When N_i beneath the ferromagnetic Co(0001) surface (weakest-bound of 5 N_ads per cell (10.5 nm⁻²) taken to its lowest-energy N_sub site ≤ 2.15 Å deep, the rest remaining N_ads) is calculated with rev-vdW-DF2 (remark: metastable, as a structure with another adatom moved lies lower), the vibrational frequency of N in the fixed host (lowest of three modes) is 453 cm⁻¹, the vibrational frequency of N in the fixed host (middle of three modes) is 567 cm⁻¹ and the vibrational frequency of N in the fixed host (highest of three modes) is 613 cm⁻¹. When the transition state for diffusion of N into the Al-terminated γ-TiAl(110) surface (indices of the four-atom cell, 1.5 N atoms/nm², between its most stable site up to 2.15 Å deep and that 2.15 to 5 Å deep) is calculated with rev-vdW-DF2, the vibrational frequency of N in the fixed host (lower of two modes across the path) is 409 cm⁻¹ and the vibrational frequency of N in the fixed host (higher of two modes across the path) is 647 cm⁻¹. We ran rev-vdW-DF2 on a subsurface N interstitial in CoSi(100) (Co/Si termination) (1.3 N atoms/nm², lowest-energy site 2.15–4.3 Å below the surface) and found that its vibrational frequency of N in the fixed host (lowest of three modes) is 421 cm⁻¹, its vibrational frequency of N in the fixed host (middle of three modes) is 619 cm⁻¹ and its vibrational frequency of N in the fixed host (highest of three modes) is 836 cm⁻¹. We ran rev-vdW-DF2 on the saddle point for N migration into the Al/Ni-terminated (110) surface of NiAl (N overlayer of areal density 10.0 nm⁻² (7 atoms per cell), most weakly held atom between its optimal sites on the surface and no more than 2.15 Å beneath it, remainder left adsorbed) (remark: the layer reconstructs the surface, and other reconstructions may be lower) and found that its vibrational frequency of N in the fixed host (lower of two modes across the path) is 508 cm⁻¹ and its vibrational frequency of N in the fixed host (higher of two modes across the path) is 646 cm⁻¹. When an extra N atom in amorphous Ti35Al15N50 (in one cell, at the highest saddle of the easiest endless path, with nearby atoms Al 1.87, Ti 1.91, Ti 1.91, Ti 2.19 Å away) is calculated with DFT (r2SCAN) (remark: a learned potential made the glass; no mode is imaginary here, as the unstable one also moves the host), the vibrational frequency of N in the fixed host (lowest of three modes) is 304 cm⁻¹, the vibrational frequency of N in the fixed host (middle of three modes) is 604 cm⁻¹ and the vibrational frequency of N in the fixed host (highest of three modes) is 744 cm⁻¹. When an extra N atom in amorphous Ta50Si20N30 (in one cell, at the most stable site, with nearby atoms Ta 2.08, Ta 2.09, Ta 2.12, Ta 2.14, Ta 2.15 Å away) is calculated with DFT (r2SCAN) (remark: a learned potential made the glass), the vibrational frequency of N in the fixed host (lowest of three modes) is 480 cm⁻¹, the vibrational frequency of N in the fixed host (middle of three modes) is 587 cm⁻¹ and the vibrational frequency of N in the fixed host (highest of three modes) is 642 cm⁻¹.